Q: What does HSE06 ΔSCF on r²SCAN geometries give for a Ga atom (with a share of the trapped electrons; neighbours O at 1.92, 1.92, 2.11 and 2.27 Å; nearest metal Ga at 2.43 Å; 1.69 Å from the defect) at an O vacancy holding one H (charge -1; as H on metal; the missing O was bonded to 3 Ga and 1 Zn; nearest metals Ga at 1.6 Å, Ga at 1.7 Å, Ga at 2.3 Å, Zn at 2.6 Å and Ga at 3.4 Å) in amorphous gallium zinc oxide with an atomic Ga:Zn ratio of 5:1 (remark: not checked against measurements; a learned potential made the glass; metals trap two of the electrons; without the cell's charged background, about 0.2 eV higher per unit of positive charge)?
A: The core-level Ga 2p binding-energy shift (relative to its element's mean in the defect-free film) is -0.70 eV.

Q: What does HSE06 ΔSCF give for a Ga atom (bonded to 4 O at 1.81 to 1.95 Å; 2.4 Å from the defect's centre; 4.0 Å into the β-Ga2O3 from the interface) at interstitial H (charge +1; 4.0 Å into the β-Ga2O3 from the interface) in a stack of amorphous Al2O3 on the (-201) surface of β-Ga2O3 (remark: atoms' shifts narrowly missed their lab check; one small model of the interface; the glass has partly ordered)?
A: The core-level Ga 2p binding-energy shift (relative to the mean line inside the β-Ga2O3 without the defect) is 0.67 eV.

Q: What does HSE06 ΔSCF give for a Ga atom (bonded to 4 O at 1.80 to 1.87 Å; 2.0 Å from the defect's centre; 5.2 Å into the amorphous InGa3Zn2O8 from the interface) at an O vacancy (charge +2; 6.5 Å into the amorphous InGa3Zn2O8 from the interface) in a stack of amorphous Al2O3/amorphous InGa3Zn2O8 heterostructure (remark: atoms' shifts narrowly missed their lab check; one small model of the interface; includes a wider rearrangement of the stack; atoms move off their sites)?
A: The core-level Ga 2p binding-energy shift (relative to the same atom without the defect) is 1.12 eV.

Q: What does HSE06 ΔSCF on r²SCAN geometries give for a Ga atom (neighbours O at 1.83, 1.89 and 1.90 Å; H at 1.62 Å; nearest metal Zn at 2.85 Å; 1.62 Å from the defect) at an O vacancy holding one H (charge +1; as H on metal; the missing O was bonded to 2 Ga and 2 Zn; nearest metals Ga at 1.8 Å, Ga at 2.1 Å, Zn at 2.4 Å, Zn at 2.4 Å and Zn at 3.5 Å) in amorphous gallium zinc oxide with an atomic Ga:Zn ratio of 1:1 (remark: not checked against measurements; a learned potential made the glass; without the cell's charged background, about 0.2 eV higher per unit of positive charge)?
A: The core-level Ga 2p binding-energy shift (relative to its element's mean in the defect-free film) is 0.22 eV.

Task: estimate the HSE06 ΔSCF on r²SCAN geometries result for a Ga atom (neighbours O at 1.81, 1.82 and 1.85 Å; H at 1.65 Å; nearest metal Zn at 3.07 Å; 1.65 Å from the defect) at an O vacancy holding one H (charge +1; as H on metal; the missing O was bonded to 1 In, 1 Ga and 1 Zn; nearest metals Ga at 1.7 Å, Zn at 1.8 Å, In at 2.3 Å, Zn at 3.4 Å and In at 3.5 Å) in a-InGaZnO (In:Ga:Zn = 5:1:3) (remark: not checked against measurements; a learned potential made the glass; without the cell's charged background, about 0.2 eV higher per unit of positive charge).
Answer: core-level Ga 2p binding-energy shift (relative to its element's mean in the defect-free film) 0.27 eV

Task: estimate the LAK ΔSCF on r²SCAN geometries result for a Ga atom (with a share of the trapped electrons; neighbours O at 1.87, 1.96 and 2.02 Å; nearest metal Ga at 2.53 Å; 5.79 Å from the defect) at interstitial H (charge -1; as a hydroxyl; nearest metals Ga at 2.5 Å, Ga at 2.5 Å, Ga at 2.7 Å, Ga at 2.9 Å and Ga at 3.1 Å) in am-Ga2O3 (remark: not checked against measurements; a learned potential made the glass; metals trap two of the electrons; without the cell's charged background, about 0.2 eV higher per unit of positive charge).
Answer: core-level Ga 2p binding-energy shift (relative to its element's mean in the defect-free film) -0.65 eV

Task: estimate the r²SCAN ΔSCF result for a Hg-on-Ga substitution (Hg_Ga) in CuAu-type InGaAs2 (In and Ga in alternate (001) planes (the real alloy is mostly random), charge -1, atom: Ga with 4 As at 2.42 to 2.49 Å, 4.2 Å from the defect) (remark: such values missed their lab check, which had only other elements; one k-point can split like atoms by about 0.3 eV).
Answer: core-level Ga 2p binding-energy shift (relative to the perfect crystal) -0.28 eV, initial-state part of the Ga 2p shift (relative to the perfect crystal) -0.27 eV and final-state (screening) part of the Ga 2p shift (relative to the perfect crystal) -0.01 eV

Q: What does HSE06 ΔSCF give for a Ga atom (bonded to 5 O at 1.91 to 2.01 Å; 3.7 Å from the defect's centre; 0.6 Å into the amorphous InGaZnO4 from the interface) at a Ga vacancy with added 2 H (charge -1; 2.3 Å into the amorphous InGaZnO4 from the interface) in a stack of amorphous Al2O3/amorphous InGaZnO4 heterostructure (remark: atoms' shifts narrowly missed their lab check; one small model of the interface; includes a wider rearrangement of the stack; an unsure alignment; the passivant doesn't stay bonded at the defect)?
A: The core-level Ga 2p binding-energy shift (relative to the same atom without the defect) is -0.87 eV.

Task: estimate the PBEsol ΔSCF on HSE06 geometries result for a Ga atom (bonded to 1 H at 1.80 Å and 4 N at 1.98 to 2.03 Å; bonded to the added H; 4.0 Å into the GaN from the interface at the N face (000-1) of GaN) at interstitial H (charge -1; 4.7 Å into the GaN from the interface at the N face (000-1) of GaN) in a stack of Si3N4 on the polar faces of GaN (remark: atoms' shifts narrowly missed their lab check; one small model of the interface).
Answer: core-level Ga 2p binding-energy shift (relative to the mean line inside the GaN without the defect) -0.59 eV, initial-state part of the Ga 2p shift (relative to the mean line inside the GaN without the defect) -0.56 eV and final-state (screening) part of the Ga 2p shift (relative to the mean line inside the GaN without the defect) -0.03 eV

Task: estimate the r²SCAN ΔSCF result for a Ga atom (neighbours O at 1.86, 1.88, 1.89 and 2.05 Å; H at 1.70 Å; nearest metal Ga at 2.78 Å; 1.7 Å from the defect) at an O vacancy holding one H (charge +1; as H on metal; the missing O was bonded to 1 In and 3 Ga; nearest metals Ga at 1.9 Å, Ga at 1.9 Å, Ga at 2.2 Å, In at 2.3 Å and Ga at 3.4 Å) in amorphous indium gallium oxide with an atomic In:Ga ratio of 1:2 (remark: not checked against measurements; a learned potential made the glass; without the cell's charged background, about 0.2 eV higher per unit of positive charge).
Answer: core-level Ga 2p binding-energy shift (relative to its element's mean in the defect-free film) -0.01 eV

Q: What does PBEsol ΔSCF on r²SCAN geometries give for a Mo-on-Ga substitution (Mo_Ga) in zinc blende GaP (charge -1, atom: Ga with 4 P at 2.36 to 2.37 Å, 3.8 Å from the defect) (remark: such values missed their lab check, which had only other elements; one k-point can split like atoms by about 0.3 eV)?
A: The core-level Ga 2p binding-energy shift (relative to the perfect crystal) is -0.45 eV.

Task: estimate the r²SCAN ΔSCF result for a Ga atom (with a share of the trapped electrons; neighbours O at 1.83, 1.84 and 1.93 Å; nearest metal Ga at 2.35 Å; 1.66 Å from the defect) at an O vacancy holding one H (charge -1; as H on metal; the missing O was bonded to 3 Ga; nearest metals Ga at 1.7 Å, Ga at 2.0 Å, Ga at 2.2 Å, Ga at 3.0 Å and Zn at 3.3 Å) in amorphous InGaZnO4 (cooled at 3 K/ps) (remark: not checked against measurements; a learned potential made the glass; metals trap two of the electrons, and in HSE06 such forms are almost never as stable as charge +1; without the cell's charged background, about 0.2 eV higher per unit of positive charge).
Answer: core-level Ga 2p binding-energy shift (relative to its element's mean in the defect-free film) -0.46 eV